V_Ge near the SiO2/Si0.25Ge0.75(001) interface (Si0.25Ge0.75 strain-relaxed), d_int = 9.0 Å in Si0.25Ge0.75 (interface #2), 1NN shell: 3 Ge, 1 Si by DFT-HSE06 (remark: one site in one model; one charge is only metastable; not converged with the cell's size; this method missed its lab check) => (-2/-3) charge transition level above the VBM of Si0.25Ge0.75 0.87 eV, depth of the (-2/-3) level below the Si0.25Ge0.75 conduction band minimum -0.04 eV, (-2/-3) charge transition level above the a-SiO2 VBM 5.23 eV, (-2/-3) charge transition level below the CBM of amorphous SiO2 2.24 eV, (-3/-4) charge transition level above the VBM of Si0.25Ge0.75 1.20 eV, depth of the (-3/-4) level below the Si0.25Ge0.75 conduction band minimum -0.36 eV